rev-vdW-DF2//r2SCAN+rVV10 gives HfI4 adsorbed on amorphous SiO2 with 4.1 Si-CH3 per nm² (coverage 0.69 per nm², reacted: split into HfI3 (on O) and I (on Si), 1 Hf-I bond opened) (remark: not checked against measurements; one small patch, and a learned potential made the glass; other products may be lower) a reactive adsorption energy relative to the gas-phase molecule (negative = exothermic) of -1.14 eV.
r2SCAN+rVV10 predicts that NF$_{3}$ on Ru(0001) bearing a (2×2) quarter layer of O at hcp sites (coverage 0.99 per nm², reacted: split into NF (on Ru) and 2 × F (on Ru), 2 F-N bonds opened) (remark: not checked against measurements; other products may be lower) has a reactive adsorption energy relative to the gas-phase molecule (negative = exothermic) of -5.64 eV.